r²SCAN ΔSCF run on CaF2 [#225], vacancy-fluorine pair (V_Ca–F_i), charge -1, atom: F with 1 F at 1.43 Å and 3 Ca at 2.73 to 2.74 Å, bonded to the defect's own F (remark: such values missed their lab check, which had only other elements) finished: F 1s initial-state CLS vs. defect-free bulk = 4.66 eV
r²SCAN ΔSCF on r²SCAN+rVV10 geometries run on pristine monoclinic HfO2(001), F atom (in F5W; bonded to W; one of 2 alike) of reacted WF6 (split into F5OW (with O from the slab, on Hf) and F (on Hf)), coverage 0.95 × 10¹⁴ cm⁻² (remark: not checked against measurements; the surface is metastable, as it has a lower form; other products may be lower) finished: F 1s CLS in the initial-state approximation, relative to F bonded to W in isolated WF6 molecules = 0.17 eV
r²SCAN ΔSCF on r²SCAN+rVV10 geometries run on O(2×2)/Ru(0001) surface with hcp-site O at 1/4 ML coverage, F atom (in a molecule with no bond to the surface; bonded to Cl; F-Cl 1.70 Å) of intact adsorbed ClF3, coverage 0.99 × 10¹⁴ cm⁻² (remark: not checked against measurements; partly dissociated, with a bond stretched by over 18%; at best metastable, as a reacted form is lower) finished: initial-state part of the F 1s shift (relative to F bonded to Cl in gaseous ClF3, 1.61 Å from its heavy neighbour, after adding the adsorbate-free surface's work function) = -1.76 eV
r²SCAN ΔSCF on r²SCAN+rVV10 geometries run on bare W(110), F atom (bonded to Mo, and to W of the surface; one of 2 alike) of intact adsorbed MoF6, coverage 0.88 per nm² (remark: not checked against measurements; partly dissociated, with a bond stretched by over 18%; at best metastable, as a reacted form is lower) finished: initial-state contribution to the F 1s core-level shift relative to F bonded to Mo in gas-phase MoF6, with the work function of the adsorbate-free surface added = -1.29 eV